DFT results

DFT-r2SCAN predicts that Zr9Ni11 in I4/m has a formation energy from the elements of -0.36 eV/atom.